{"compound": "NbV3Se8", "space_group": "C2/m", "method": "optB88-vdW", "density of states within about 0.4 eV of the Fermi level [states/eV per atom]": 0.599, "spin polarisation near the Fermi level [%]": 54.67, "largest spin moment on one atom [μB]": 1.474}
{"compound": "Y3ScB8", "space_group": "P6/mmm", "method": "DFT (r2SCAN)", "density of states within about 0.4 eV of the Fermi level [states/eV per atom]": 0.292, "energy of mixing from YB2 and ScB2 in the P6/mmm structure [meV/atom]": 20.55}
{"compound": "Hf2ZrCN2", "space_group": "I4/mmm", "system": "neutral Zr vacancy, 30-atom cell", "method": "DFT (PBE)", "density of states within about 0.4 eV of the Fermi level [states/eV per atom]": 0.249}
{"compound": "HfCoNiSi2", "space_group": "I-4m2", "system": "neutral Ni vacancy, 25-atom cell", "method": "DFT (PBEsol)", "density of states within about 0.4 eV of the Fermi level [states/eV per atom]": 0.596, "largest spin moment on one atom [μB]": 0.000}
{"compound": "MoSi3C4", "space_group": "P3m1, No. 156", "system": "neutral molybdenum monovacancy, periodic cell with 32 atoms", "method": "LAK", "remark": "doubtful: the average over energy may be far from the value at the Fermi level itself, and can even change the other way", "density of states within about 0.4 eV of the Fermi level [states/eV per atom]": 0.209}
{"compound": "ordered Zr0.75Ti0.25N", "space_group": "P4/mmm, No. 123", "system": "neutral zirconium monovacancy (site 2 of 2), 32-atom simulation cell, +0.75% equibiaxial strain parallel to (001)", "method": "r²SCAN+SOC", "density of states within about 0.4 eV of the Fermi level [states/eV per atom]": 0.294}
{"compound": "CaFe2As2", "space_group": "Fmmm", "method": "LAK", "remark": "doubtful", "density of states within about 0.4 eV of the Fermi level [states/eV per atom]": 0.566}
{"compound": "Mg3Ag5", "space_group": "C222, No. 21", "method": "DFT (LDA)", "density of states within about 0.4 eV of the Fermi level [states/eV per atom]": 0.279}
{"compound": "Cu2Sb (dicopper antimonide)", "space_group": "P4/nmm, No. 129", "system": "lead dopant on an antimony site, 12.5% Pb doping", "method": "DFT (r2SCAN)", "density of states within about 0.4 eV of the Fermi level [states/eV per atom]": 0.286}
{"compound": "La2BiO2", "space_group": "I4/mmm", "system": "neutral H interstitial, 25-atom cell", "method": "DFT (PBEsol)", "density of states within about 0.4 eV of the Fermi level [states/eV per atom]": 0.132}
{"compound": "Ni2FePt", "space_group": "P4/mmm, No. 123", "method": "RPBE", "density of states within about 0.4 eV of the Fermi level [states/eV per atom]": 0.813, "spin polarisation near the Fermi level [%]": -52.55, "largest spin moment on one atom [μB]": 2.982}
{"compound": "TiHfNbC3", "space_group": "P3m1, No. 156", "method": "DFT (PBEsol)", "density of states within about 0.4 eV of the Fermi level [states/eV per atom]": 0.259}
{"compound": "Ti2ZrSSe5", "space_group": "P3m1, No. 156", "method": "r²SCAN+rVV10", "density of states within about 0.4 eV of the Fermi level [states/eV per atom]": 0.194}
{"compound": "Ta2F", "space_group": "Fmmm", "system": "neutral F interstitial, 36-atom cell", "method": "r²SCAN+rVV10", "density of states within about 0.4 eV of the Fermi level [states/eV per atom]": 0.585}
{"compound": "CV2", "space_group": "P-3m1", "system": "neutral C vacancy, 27-atom cell", "method": "rev-vdW-DF2", "density of states within about 0.4 eV of the Fermi level [states/eV per atom]": 0.756}
{"compound": "WN (tungsten mononitride)", "space_group": "P3m1, No. 156", "system": "neutral boron interstitial, 36-atom simulation cell, +1% equibiaxial strain parallel to (0001)", "method": "SCAN", "density of states within about 0.4 eV of the Fermi level [states/eV per atom]": 0.413}
{"compound": "TaMoS2Se2", "space_group": "P3m1, No. 156", "system": "neutral tantalum monovacancy, periodic cell with 24 atoms", "method": "DFT (LDA)", "remark": "doubtful: the average over energy may be far from the value at the Fermi level itself, and can even change the other way", "density of states within about 0.4 eV of the Fermi level [states/eV per atom]": 0.259}
{"compound": "SrCa2Cu3O6", "space_group": "P2/m, No. 10", "system": "chlorine dopant on an oxygen site (site 1 of 2), 1 out of 12", "method": "DFT (PBE)", "density of states within about 0.4 eV of the Fermi level [states/eV per atom]": 0.173}
{"compound": "Hf2S (dihafnium sulfide)", "space_group": "P63/mmc, No. 194", "system": "neutral carbon interstitial, periodic cell with 24 atoms", "method": "DFT (PBEsol)", "density of states within about 0.4 eV of the Fermi level [states/eV per atom]": 0.401}
{"compound": "Pt3PdSi4", "space_group": "Pm, No. 6", "system": "neutral nitrogen interstitial, periodic cell with 32 atoms", "method": "DFT (PBEsol)", "density of states within about 0.4 eV of the Fermi level [states/eV per atom]": 0.224}
{"compound": "WRuP2", "space_group": "Pmn21, No. 31", "system": "zirconium dopant on a tungsten site, 25% Zr doping", "method": "revPBE", "density of states within about 0.4 eV of the Fermi level [states/eV per atom]": 0.586}
{"compound": "Co2Si", "space_group": "Pnma", "system": "Ni substituting for Co (site 1 of 2), 1 in 16", "method": "DFT (r2SCAN)", "density of states within about 0.4 eV of the Fermi level [states/eV per atom]": 0.606, "spin polarisation near the Fermi level [%]": -30.58, "net spin moment of the cell [μB]": 11.67, "largest spin moment on one atom [μB]": 1.124}
{"compound": "ordered TaSi0.5Ge0.5", "space_group": "Pmm2, No. 25", "method": "DFT (PBEsol)", "density of states within about 0.4 eV of the Fermi level [states/eV per atom]": 0.383}
{"compound": "briartite (Cu2FeGeS4)", "system": "neutral copper monovacancy, periodic cell with 32 atoms", "method": "DFT (PBE)", "remark": "not the ground state", "density of states within about 0.4 eV of the Fermi level [states/eV per atom]": 0.346, "spin polarisation near the Fermi level [%]": -30.17, "net spin moment of the cell [μB]": 15.97, "largest spin moment on one atom [μB]": 3.040}